DFT results

We ran r²SCAN on Pt7Rh4Ta [P-1, #2] and found that its Ta 5d orbital occupancy per atom is 3.7, its band center ε_5d − E_F of occupied Ta states is -3.89 eV, its Rh 4d orbital occupancy per atom is 8.2, its band center ε_4d − E_F of occupied Rh states is -2.72 eV, its Pt 5d orbital occupancy per atom is 8.9 and its band center ε_5d − E_F of occupied Pt states is -3.80 eV.

We ran r²SCAN+U on PuLaSr2O6 [P2_1/c, #14] and found that its shortest Pu–O distance is 2.13 Å, its shortest La–O distance is 2.38 Å and its shortest Sr–O distance is 2.50 Å.

When V3SeCl7 [Cm] is calculated with r²SCAN+U+rVV10 shifted to the HSE06 gap, the n(589 nm) at 43° from c is 2.14, the refractive index at 589 nm in a direction 44° from the a axis is 2.33 and the n (E ∥ b, λ = 589 nm) is 2.51.

We ran r²SCAN+U shifted to the HSE06 gap on ZnNiPuO6 [C2/c] and found that its n(589 nm) at 18° from c is 2.68, its refractive index at 589 nm in a direction 19° from the a axis is 2.98 and its n (E ∥ b, λ = 589 nm) is 3.25.

We ran r²SCAN on Mg4CaGe3 [P4/mmm, #123] and found that its DOS at the Fermi level is 0.17 per eV per atom.

We ran r²SCAN+rVV10 on Na2CsCl3 [Immm, #71] and found that its mean Bader basin volume V_Bader of Cs is 38.1 Å^3, its mean Bader basin volume V_Bader of Na is 9.6 Å^3 and its mean Bader basin volume V_Bader of Cl is 37.6 Å^3.

We ran r²SCAN+rVV10 on Fr2KGdCl6 [Fm-3m] and found that its gadolinium site moment is 6.94 μ_B.

We ran r²SCAN+rVV10 on C14H28Co3N6O20P4 [P-1, #2] and found that its second-order elastic constant C24 is -1.5 GPa, its second-order elastic constant C25 is 1.2 GPa, its second-order elastic constant C26 is 0.9 GPa, its second-order elastic constant C34 is 5.7 GPa, its second-order elastic constant C35 is 14.8 GPa and its second-order elastic constant C36 is 3.6 GPa.

We ran r²SCAN+U on Bi2MgMnO6 [P21/c] and found that its O 2p orbital occupancy per atom is 5.1 and its O 2p-band center vs. VBM (occupied states) is -3.14 eV.

We ran r²SCAN+rVV10 shifted to the HSE06 gap on La2RbBr7 [Cmmm, #65] and found that its refractive index along the a axis at 589 nm is 1.84, its n (E ∥ b, λ = 589 nm) is 1.85 and its n_c(589 nm) is 1.80.

When Y6SnAs2S3 [C2/m] is calculated with r²SCAN, the ε′(633 nm) is 4.1 and the ε_2 at 633 nm is 7.0.

When PNH2F2 [P2_1/c, #14] is calculated with r²SCAN+rVV10, the formation energy from the elements is -1.33 eV atom⁻¹.